Computed values

- Co native oxide surface model: wurtzite CoO(0001), 5.7 OH/nm², all bridging, H2O adsorbed on a full inhibitor layer of ethanol (bound by EtOH + OH* → C2H5O* + H2O; 5.7 per nm²), 1.40 nm² surface unit cell: r2SCAN+rVV10 (remark: includes a rearrangement of the surface; the reference surface relaxed to a lower form) shortest distance from the molecule's O to the surface's Co 2.00 Å, shortest distance from the molecule's H to the surface's O 1.46 Å, elongation of the molecule's most stretched O-H bond on adsorption 8 %, net Bader charge of the adsorbed molecule -0.01 e
- Co (0001), bare, MoO2Cl2 adsorbed on a full inhibitor layer of trimethoxy(propyl)silane (bound by Si(nPr)(OMe)3 → SiC6H15O3* + ½ H2; 1.4 per nm²), less one molecule per cell,, 1.47 nm² surface unit cell: r2SCAN+rVV10 shortest distance from the molecule's O to the surface's Co 2.01 Å, shortest distance from the molecule's Mo to the surface's Co 2.40 Å, height of the precursor's Mo above the undisturbed layer's top heavy atom -1.8 Å, net Bader charge of the adsorbed molecule -1.31 e